DFT results

We ran HSE06@PBE on GeN$_{8}$Si$_{5}$ [I$\bar{4}$, #82] (-1% biaxial strain in the (110) plane) and found that its calculated lowest direct band-gap energy E$_{dir}$ is 5.408 eV.
When Ge$_{3}$Si [R3m, #160] is calculated with DFT-PBEsol, the calculated lowest direct band-gap energy E$_{dir}$ is 0.310 eV.